r2SCAN predicts that a Zn atom (bonded to 4 O and 1 H; to 6 O without the defect; 1.92 Å from the defect) at an O vacancy holding one H (charge -1; as H on metal; the missing O was bonded to 1 In and 3 Zn; nearest metals Zn at 1.7 Å, Zn at 1.9 Å, In at 2.0 Å, Zn at 2.1 Å and Zn at 3.3 Å) in amorphous In-Ga-Zn-O (In:Ga:Zn = 3:1:2) (remark: such values missed their lab check; a learned potential made the glass; it may ionize in a larger cell; metals trap two of the electrons, and in HSE06 such forms are almost never as stable as charge +1) has a ⁶⁷Zn quadrupolar coupling constant C_Q of 24.3 MHz and an electric field gradient asymmetry parameter of 0.52.
HSE06 gives interstitial N in cristobalite-like GeSe2 (I-42d) (remark: a lower state may be missing; this method missed its lab check on levels) a ZPL (h⁺ capture at q = -1) of 1.43 eV, a reorganization energy for hole capture by the q = -1 defect of 0.89 eV, an average phonon energy for hole capture in charge state -1 of 24 meV, a classical NMP hole-capture barrier (initial charge state -1) of 0.08 eV, a luminescence peak if a centre of charge -1 captures a hole radiatively of 0.53 eV and a PL band width W(300 K) for hole capture by the -1 state of 0.52 eV.
HSE06 ΔSCF gives an O atom (bonded to 3 Al at 1.73 to 1.86 Å; 2.4 Å from the defect's centre; 3.4 Å into the amorphous Al2O3 from the interface at the N face (000-1) of GaN) at interstitial H (charge -1; 5.2 Å into the amorphous Al2O3 from the interface at the Ga face (0001) of GaN) in a stack of Al$_2$O$_3$ layer on the (0001) surface of GaN (remark: atoms' shifts narrowly missed their lab check; one small model of the interface; the glass has partly ordered; atoms move off their sites) an O 1s binding energy shift with respect to the same atom without the defect of -0.97 eV.
r2SCAN+rVV10 predicts that perovskite-phase BaZrO$_3$ with 2 niobium substituted for zirconium and 1 barium vacancy for every 8 formula units (minimum-energy configuration among those sampled, fully optimized, R$\bar{3}$m symmetry, a ≤ b ≤ c in pseudocubic notation) (remark: this method missed its lab check) has a frequency of the soft mode polarized along a of 82 cm⁻¹, a frequency of the soft mode polarized along b of 82 cm⁻¹, a soft-mode frequency (E ∥ c) of 82 cm⁻¹, an a-axis soft-mode contribution normalized to the a-axis ionic dielectric constant of 0.11, a soft-mode share of the b-axis lattice permittivity of 0.11 and a relative weight of the soft mode in the phonon part of the permittivity (E ∥ c) of 0.11.
r2SCAN ΔSCF on r2SCAN+rVV10 geometries gives a C atom (bonded to H and 2 C; one of 3 alike) of intact adsorbed pyridine on adsorbate-free Al(111) (coverage 0.91 × 10¹⁴ cm⁻²) (remark: not checked against measurements) an initial-state part of the C 1s shift (relative to C bonded to H and 2 C in gaseous pyridine, a mean over 3 such atoms, after adding the adsorbate-free surface's work function) of 1.38 eV.
HSE06 gives a defect pair of an interstitial nickel atom and a gallium substitutional in diamond cubic Si (charge 0, spin 1/2, about Cs symmetry, nucleus: Si with 4 Si at 2.36 Å, 5.88 Å from the atom with the most spin, mean of 2 alike) a spin-up minus spin-down electron count in the atom's Voronoi cell of 0.014 electrons, a s contribution to the site's PAW-sphere spin magnetisation of 0.001 electrons, a p contribution to the site's PAW-sphere spin magnetisation of 0.005 electrons and a N$_d$↑ − N$_d$↓ in the atom's PAW sphere of 0.001 electrons.
r2SCAN+rVV10//rev-vdW-DF2 predicts that CF$_3$CHO adsorbed on the Rh (100) facet (remark: the same calculation in rev-vdW-DF2 missed its lab check on binding energies) has a ΔG of adsorption at 200 °C and a pressure of 10 Pa, harmonic adsorbate model of -0.57 eV, a ΔG of adsorption at 300 °C and a pressure of 10 Pa, harmonic adsorbate model of -0.28 eV and a ΔG of adsorption at 400 °C and a pressure of 10 Pa, harmonic adsorbate model of 0.00 eV.
r2SCAN gives Bi_Ru substitutional defect in amorphous Ru$_{70}$Ta$_{30}$ (unweighted average over sites) (remark: a learned potential made the glass) a net Bader charge of Bi of 0.04 e, a QTAIM atomic volume of Bi of 19.1 Å³, a local magnetic moment of Bi of 0 μ_B and a shortest Bi–X distance (X = any atom) of 2.64 Å.
PBEsol on HSE06 geometries predicts that Al on Hf's site next to Sc on Hf's site in HfO2 (Pca21) (charge -1, spin 1/2, about C1 symmetry, nucleus: Hf with 7 O at 2.05 to 2.25 Å, 3.61 Å from the atom with the most spin) (remark: this charge is never the stable one; the electron may be partly the host's own; the isotropic part lacks core polarization) has a ¹⁷⁷Hf Fermi contact hyperfine interaction of -8.47 MHz and a dipolar ¹⁷⁷Hf hyperfine coupling constant T (A∥ = a$_{iso}$ + 2T) of 0.22 MHz.
r2SCAN ΔSCF predicts that a Ga atom (with a share of the trapped electrons; neighbours O at 1.85, 1.87 and 1.96 Å; nearest metal Ga at 2.42 Å; 1.59 Å from the defect) at an O vacancy holding one H (charge -1; as H on metal; the missing O was bonded to 3 Ga; nearest metals Ga at 1.6 Å, Ga at 1.7 Å, Ga at 2.1 Å, Ga at 3.4 Å and Ga at 3.5 Å) in amorphous In-Ga-Zn-O (In:Ga:Zn = 1:4:1) (remark: not checked against measurements; a learned potential made the glass; metals trap two of the electrons, and in HSE06 such forms are almost never as stable as charge +1; without the cell's charged background, about 0.2 eV higher per unit of positive charge) has a Ga 2p core-level binding energy shift relative to the Ga average in the defect-free film of -0.75 eV.
RPBE//r2SCAN+rVV10 gives the reaction O-H* + Si2Cl6 → O-Si(SiCl3)Cl2* + HCl (first ligand exchange; SiCl3 = trichlorosilyl) on TiN(111), with a full layer of O in the places of the next N, and H on one O in three (0.93 nm² cell) (remark: not checked against measurements) a ΔE$_{ads}$ before reaction (negative if bound) of 0.44 eV, an energy of the separated products relative to the separated reactants of 0.92 eV, an energy of reaction from isolated reactants to isolated products, at the best site identified of 0.71 eV, an E$_{rxn}$ with the gaseous product still adsorbed, relative to the separated reactants of 0.95 eV and an energy of desorption of the gaseous product of -0.03 eV.
HISS predicts that germanium on the lanthanum site in hexagonal La$_2$O$_3$ (P$\bar{3}$m1) (total magnetization (μB): 0 for q = -1, 1 for q = -2) (remark: one charge is never the lowest (negative U); one vibration describes it poorly; such values missed their lab check) has a Huang–Rhys factor S for relaxation in charge state -1 from the geometry of charge state -2 of 75, an effective phonon frequency ħΩ for charge state -1 in the -1/-2 configuration coordinate diagram of 26 meV and an effective phonon frequency ħΩ for charge state -2 in the -1/-2 configuration coordinate diagram of 20 meV.
RPBE-D3//r2SCAN+rVV10 predicts that InMe3 adsorbed on bare amorphous Al2O3 (molecular adsorbate, areal density 0.90 nm⁻²) (remark: not checked against measurements; partly dissociated, with a bond stretched by over 18%; one small patch, and a learned potential made the glass; at best metastable, as a reacted form is lower in r2SCAN+rVV10) has an adsorption energy, negative when adsorption is favourable of -1.52 eV.
LDA predicts that ZB ZnO containing 8.33% sodium and 8.33% aluminum (cation basis) (0 GPa, Zn$_{40}$Na$_4$Al$_4$O$_{48}$ quasirandom supercell, single configuration) (remark: not checked against measurements) has a relative energy (wurtzite phase = 0) of -3.3 meV per formula unit.
RPBE predicts that diffusion of the pair of substitutional Si and a vacancy on Ni sites along the Σ9 (221)[1-10] symmetric tilt grain boundary in CsCl-type NiAl (remark: not checked against measurements; a path might leave an antisite behind; a lower path may exist) has a diffusion barrier along [1$\bar{1}$0] of 2.05 eV and a diffusion barrier along [11$\bar{4}$] of 2.44 eV.
transition-state theory on r2SCAN+rVV10 predicts that a single Ta adatom on bare WC(0001), ending in W (remark: this method missed its lab check on barriers) has a single-path hopping rate in the most favorable direction at 25 °C of 160000 s⁻¹, a single-path hopping rate in the most favorable direction at 100 °C of 4.3e+06 s⁻¹, a single-path hopping rate in the most favorable direction at 250 °C of 1.9e+08 s⁻¹ and a single-path hopping rate in the most favorable direction at 400 °C of 1.5e+09 s⁻¹.
DD-r2SCAN gives a defect pair of a carbon monovacancy and gallium on the silicon site in 4H-CSi (charge-state-specific ground-state geometry) (remark: not checked against measurements) a trap level E$_t$ − E$_v$ (0/-1) of 2.72 eV, a pressure coefficient of ε(0/-1) − E$_V$ of -2 meV/GPa and a linear pressure coefficient of E$_{CBM}$ − ε(0/-1) of 6 meV/GPa.
HSE06 predicts that the beryllium–vacancy pair in C (Fd$\bar{3}$m) (charge state -2, S = 1, approximately C_3v symmetry) (remark: such values missed their lab check; not corrected for spin contamination) has a spin-spin contribution to the zero-field splitting D of 2974 MHz and a magnitude of the zero-field splitting parameter E (spin-spin contribution only) of 0.00 MHz.
rev-vdW-DF2 gives Cl transfer to the surface (NbCl$_5$* → NbCl$_4$* + Cl*) on the Si-terminated NbSi$_2$(10$\bar{1}$2) slab with a preadsorbed I layer of 5.2 atoms nm⁻² (periodic surface cell of 1.53 square nanometres) (remark: this method missed its lab check on clean surfaces' barriers; only an estimate, as no saddle converged) an intrinsic activation energy of the surface step, from the adsorbed reactant of 0.25 eV.
r2SCAN+rVV10//rev-vdW-DF2 gives decomposition of surface-bound SiH$_2$OC(CH$_3$)(CHC(CH$_3$)(O)) to adsorbed acetylacetonate and adsorbed SiH$_2$ on iridium (100) (acac: acetylacetonate) (remark: the same calculation in rev-vdW-DF2 missed its lab check; the saddle is mainly another motion than the bond's breaking; further bonds break past the saddle) an intrinsic activation energy of the surface step, from the adsorbed reactant of 0.22 eV.
optB88-vdW//rev-vdW-DF2 gives the CH$_3$CH(CH$_3$)OH* → CH$_3$CH(CH$_3$)O* + H* step on the (0001) facet of Ru precovered with 1.3 hfac per nm² (1.59 nm² cell, hfac: hexafluoroacetylacetonate) (remark: the same calculation in rev-vdW-DF2 missed its lab check on clean surfaces' barriers; the barrier may be too high, as the path starts above the reactants' lowest state) an intrinsic activation energy of the surface step, from the adsorbed reactant of 1.15 eV.
r2SCAN+rVV10 predicts that the band of the bend of GeH bonded to three Ge (2 modes per cell) at the reacting site after the step SiH3CH3(g) → SiH2CH3* + H* (at the two atoms of one dimer (bare Ge and bare Ge)) on bare Ge(001)-2×1 (slab model with a cell area of 2.6 nm²) (remark: the product may have lower forms) has a lowest harmonic frequency in the band of 553 cm⁻¹ and a maximum harmonic wavenumber among the band's modes of 559 cm⁻¹.
HSE06 predicts that C interstitial near the nitrided SiO$_2$/4H-SiC interface on the polar (0001) and (000-1) faces (0.6 Å into the amorphous SiO2 from interface 2, the C face, (000-1), of 4H-SiC against nitrided SiO2, bonded to 1 N + 1 O + 1 Si at charge +2, bonded to 1 N + 1 O + 2 Si at charge -2) (remark: one site in one model; a metastable level; its depth differs with its charge; this method missed its lab check; includes rebonding) has an E$_{opt}$(+2 → +1) above E$_V$ of 4H-SiC of 1.33 eV, an ionic relaxation energy in charge state +1 after a vertical transition from charge state +2 of 1.08 eV and a mass-weighted structural difference between the equilibrium geometries in charge states +2 and +1 of 11.4 amu^½ Å.
HSE06//r2SCAN+rVV10 predicts that the removal of one surface atom as GaBr3(g) on GaN(0001), with NH2 on three in four of the top Ga atoms and NH3 on the rest, after replacing 5.7 NH2 per nm² by Br (1.05 nm² cell) (remark: not checked against measurements; a rebuilt layer, which a real surface needn't reach; an upper bound; the polar slab has an unscreened field) has a lowest removal energy found among the sites, with any ligands supplied by the surface of 3.76 eV.